DFT (r2SCAN) predicts that Zn4AlPS4 [Imm2, #44] has an electron DOS mass of 0.21 m_0, an electron effective mass in the lightest direction of 0.22 m_0, an electron effective mass in the heaviest direction of 0.23 m_0, an energy separation to the next conduction band at the CBM of 0.83 eV, a valence-band DOS effective mass of 1.45 m_0 and a m_h* along the lightest direction of 0.23 m_0. DFT (r2SCAN) predicts that barium iron tantalate [R-3m, #166] has an electron DOS mass of 10.74 m_0, an electron effective mass in the lightest direction of 7.84 m_0, an electron effective mass in the heaviest direction of 37.92 m_0, an energy separation to the next conduction band at the CBM of 0.06 eV, a valence-band DOS effective mass of 6.52 m_0 and a m_h* along the lightest direction of 1.76 m_0. r2SCAN+rVV10 predicts that HgCdAsBr [Pmma, #51] has an electron DOS mass of 0.19 m_0, an electron effective mass in the lightest direction of 0.13 m_0, an electron effective mass in the heaviest direction of 0.29 m_0, an energy separation to the next conduction band at the CBM of 0.97 eV, a valence-band DOS effective mass of 2.30 m_0 and a m_h* along the lightest direction of 0.19 m_0. r2SCAN+rVV10 gives RbCrSe2 [R-3m, #166] an electron DOS mass of 0.99 m_0, an electron effective mass in the lightest direction of 0.40 m_0, an electron effective mass in the heaviest direction of 0.79 m_0, an energy separation to the next conduction band at the CBM of 0.96 eV, a valence-band DOS effective mass of 2.27 m_0 and a m_h* along the lightest direction of 1.45 m_0. r2SCAN+rVV10 gives TiGeTe6 [C2/m, #12] an electron DOS mass of 0.59 m_0, an electron effective mass in the lightest direction of 0.20 m_0, an electron effective mass in the heaviest direction of 1.10 m_0, an energy separation to the next conduction band at the CBM of 0.49 eV, a valence-band DOS effective mass of 1.58 m_0 and a m_h* along the lightest direction of 0.19 m_0. r2SCAN+rVV10 predicts that silver aluminum telluride [P-4m2, #115] has an electron DOS mass of 0.15 m_0, an electron effective mass in the lightest direction of 0.14 m_0, an electron effective mass in the heaviest direction of 0.21 m_0, an energy separation to the next conduction band at the CBM of 0.88 eV, a valence-band DOS effective mass of 1.42 m_0 and a m_h* along the lightest direction of 0.55 m_0. DFT (r2SCAN) predicts that LuAuO2 [P63/mmc, #194] has an electron DOS mass of 0.69 m_0, an electron effective mass in the lightest direction of 0.38 m_0, an electron effective mass in the heaviest direction of 0.98 m_0, an energy separation to the next conduction band at the CBM of 1.04 eV, a valence-band DOS effective mass of 5.18 m_0 and a m_h* along the lightest direction of 0.65 m_0. r2SCAN+rVV10 gives ordered CsGeI0.5Br2.5 [Pm, #6] an electron DOS mass of 0.44 m_0, an electron effective mass in the lightest direction of 0.06 m_0, an electron effective mass in the heaviest direction of 1.38 m_0, an energy separation to the next conduction band at the CBM of 0.22 eV, a valence-band DOS effective mass of 0.13 m_0 and a m_h* along the lightest direction of 0.07 m_0. r2SCAN+rVV10 gives Ge11Si3 [R3, #146] an electron DOS mass of 1.22 m_0, an electron effective mass in the lightest direction of 0.23 m_0, an electron effective mass in the heaviest direction of 0.25 m_0, an energy separation to the next conduction band at the CBM of 0.73 eV, a valence-band DOS effective mass of 0.85 m_0 and a m_h* along the lightest direction of 0.24 m_0. r2SCAN+rVV10 gives stannite silver zinc tin sulfide an electron DOS mass of 0.15 m_0, an electron effective mass in the lightest direction of 0.14 m_0, an electron effective mass in the heaviest direction of 0.22 m_0, an energy separation to the next conduction band at the CBM of 2.20 eV, a valence-band DOS effective mass of 1.78 m_0 and a m_h* along the lightest direction of 0.79 m_0. r2SCAN+rVV10 gives bismuth monochloride [C2/m, #12] an electron DOS mass of 0.51 m_0, an electron effective mass in the lightest direction of 0.14 m_0, an electron effective mass in the heaviest direction of 2.98 m_0, an energy separation to the next conduction band at the CBM of 0.55 eV, a valence-band DOS effective mass of 0.53 m_0 and a m_h* along the lightest direction of 0.21 m_0. r2SCAN+rVV10 gives Ba3Th3Sb2As4 [P-3m1, #164] an electron DOS mass of 0.73 m_0, an electron effective mass in the lightest direction of 0.25 m_0, an electron effective mass in the heaviest direction of 0.27 m_0, an energy separation to the next conduction band at the CBM of 0.67 eV, a valence-band DOS effective mass of 1.33 m_0 and a m_h* along the lightest direction of 0.51 m_0.